Calculated properties

Tl2MgF4 (I4/mmm, #139)
functional: r2SCAN+rVV10
crystallographic density Dx: 7.60 g cm⁻³
decomposition energy (negative if stable): -4 meV/atom
cohesion energy: 4.20 eV/atom

half-Heusler ZrNiSn (F-43m)
functional: r2SCAN+rVV10
crystallographic density Dx: 7.88 g cm⁻³
decomposition energy (negative if stable): -191 meV/atom
cohesion energy: 5.56 eV/atom
experiment: density = 7.81 g/cm³ (MgAgAs type, X-ray density, X-ray powder diffraction)

ZrAl4 (Cmmm)
functional: r²SCAN
crystallographic density Dx: 3.91 g cm⁻³
decomposition energy (negative if stable): 56 meV/atom
cohesion energy: 4.38 eV/atom
DOS at the Fermi level: 0.44 per eV per atom

BaCaMgGe2 (Amm2, #38)
functional: r²SCAN
crystallographic density Dx: 4.21 g cm⁻³
decomposition energy (negative if stable): 40 meV/atom
cohesion energy: 3.37 eV/atom
DOS at the Fermi level: 0.11 per eV per atom

BaPd2Sb2 (I4/mmm, #139)
functional: r2SCAN+rVV10
crystallographic density Dx: 8.02 g cm⁻³
decomposition energy (negative if stable): 12 meV/atom
cohesion energy: 4.20 eV/atom
DOS at the Fermi level: 0.39 per eV per atom

scheelite-type CsTcO4 (I41/a)
functional: GGA-PBEsol
crystallographic density Dx: 3.89 g cm⁻³

NdCuO2 (P6_3/mmc, #194)
functional: r²SCAN
crystallographic density Dx: 5.78 g cm⁻³
decomposition energy (negative if stable): 37 meV/atom

TlBiCl6 (R3, #146)
functional: optB86b-vdW
crystallographic density Dx: 4.42 g cm⁻³
decomposition energy (negative if stable): 4 meV/atom

GdPd (Cmcm, #63)
functional: r²SCAN
crystallographic density Dx: 9.58 g cm⁻³
decomposition energy (negative if stable): -63 meV/atom
cohesion energy: 4.91 eV/atom
DOS at the Fermi level: 0.66 per eV per atom

CaSc2O4 (calcium scandate) (Fd-3m, #227)
functional: r²SCAN
crystallographic density Dx: 3.46 g cm⁻³
decomposition energy (negative if stable): 25 meV/atom
cohesion energy: 6.74 eV/atom
experiment: CaSc2O4 (Pnma): density = 3.89 g/cm³

ThPd2Al3 (P6/mmm, #191)
functional: r²SCAN
crystallographic density Dx: 8.03 g cm⁻³
decomposition energy (negative if stable): -71 meV/atom
cohesion energy: 5.05 eV/atom
DOS at the Fermi level: 0.32 per eV per atom

CaNi4Cd2 (P4_2/mnm, #136)
functional: r²SCAN
crystallographic density Dx: 7.39 g cm⁻³
cohesion energy: 3.23 eV/atom
DOS at the Fermi level: 0.591 per eV per atom

Cs2KBiCl6 (P21/c)
functional: r2SCAN+rVV10
crystallographic density Dx: 3.49 g cm⁻³
decomposition energy (negative if stable): 7 meV/atom
cohesion energy: 3.24 eV/atom

BiCuTe2 (P6_3mc, #186)
functional: r2SCAN+rVV10
crystallographic density Dx: 7.53 g cm⁻³
decomposition energy (negative if stable): 41 meV/atom
cohesion energy: 3.07 eV/atom

TiAuSn (F-43m, #216)
functional: r2SCAN+rVV10
crystallographic density Dx: 9.56 g cm⁻³
decomposition energy (negative if stable): 119 meV/atom
cohesion energy: 4.34 eV/atom
DOS at the Fermi level: 1.50 per eV per atom

KGdBr4 (P2/m)
functional: r2SCAN+rVV10
crystallographic density Dx: 3.98 g cm⁻³
decomposition energy (negative if stable): 74 meV/atom
cohesion energy: 3.89 eV/atom

Y3BiO4Br4 (P4mm)
functional: r²SCAN
crystallographic density Dx: 5.59 g cm⁻³
cohesion energy: 5.33 eV/atom

Ba3Ag4S5 (R-3m, #166)
functional: r2SCAN+rVV10
crystallographic density Dx: 5.54 g cm⁻³
decomposition energy (negative if stable): 11 meV/atom
cohesion energy: 4.18 eV/atom

TlHgAsS3 (Cmce, #64)
functional: r2SCAN+rVV10
crystallographic density Dx: 6.36 g cm⁻³
decomposition energy (negative if stable): 1 meV/atom
cohesion energy: 2.86 eV/atom
experiment: TlHgAsS3 (christite, P21/c): density = 6.2 g/cm³ (directly measured)

Ni4As3Se2 (R3m, #160)
functional: GGA-PBEsol
crystallographic density Dx: 7.42 g cm⁻³
DOS at the Fermi level: 0.51 per eV per atom

Ba2ZnO2Se (P4/mmm, #123)
functional: GGA-PBE
crystallographic density Dx: 5.93 g cm⁻³
decomposition energy (negative if stable): 84 meV/atom
cohesion energy: 4.26 eV/atom

Ra2Rh5B4 (Fmmm, #69)
functional: r²SCAN
crystallographic density Dx: 9.79 g cm⁻³
decomposition energy (negative if stable): 43 meV/atom
cohesion energy: 5.40 eV/atom
DOS at the Fermi level: 0.44 per eV per atom

Pt2Ga3 (P-3m1, #164)
functional: r²SCAN
crystallographic density Dx: 12.17 g cm⁻³
decomposition energy (negative if stable): 20 meV/atom
cohesion energy: 4.62 eV/atom
DOS at the Fermi level: 0.25 per eV per atom

TlPb2O2Cl3 (C2/m)
functional: r2SCAN+rVV10
crystallographic density Dx: 6.97 g cm⁻³
decomposition energy (negative if stable): 26 meV/atom
cohesion energy: 3.48 eV/atom